PBE gives a neutral Ti vacancy (3-fold site) in MnNiTi2O6 (R3) (40-atom cell) a mean radial displacement of the defect's first coordination shell (positive outward) of 0.263 Å and a max. displacement of host atoms of 0.278 Å.